Simulation summary

* Ti2TaBi, (110) film, about 12 Å thick, with As for the outermost Bi: HSE12s average DOS within approximately ±0.2 eV of the Fermi level 0.616 states/eV per atom
* Hf₂Zr₃Se₇Te₃ (Cm, monoclinic), 2D sheet, 1L: LDA workfunction 5.24 eV
* SrSiAs₂ (I4̄2d, tetragonal), (110) surface plane, film 7.5 angstroms in thickness: r2SCAN γ_surf 0.55 J/m^2
* WTi₅C₄Si₂ (P3m1, trigonal), neutral titanium vacancy (V_Ti) (site 5 of 5), 48-atom supercell, referenced to the pure elements: HSE06 (remark: doubtful: it includes the strain energy of another functional's geometry) formation enthalpy 6.85 eV